DFT results

When B on Ga's site next to Zn on Ga's site in wurtzite GaN (P63mc) (charge 0, spin 1/2, about C1 symmetry, nucleus: Ga with 4 N at 1.89 to 1.95 Å, 1.94 Å from the atom with the most spin) is calculated with r²SCAN on HSE06 geometries (remark: the isotropic part lacks core polarization; in a test radical the isotropic part was over 25% off the all-electron value), the isotropic ⁶⁹Ga hyperfine coupling a is -99.6 MHz and the axial ⁶⁹Ga hyperfine coupling b (A∥ = a + 2b) is 1.51 MHz.